Q: What does OFR2 give for orthorhombic V₂Pd₃Au₃ in Fmmm, #69 (remark: doubtful: it includes the strain energy of another functional's geometry)?
A: The energy of mixing from VPd3 and VAu3 in the Pm-3m structure is -22.55 meV/atom.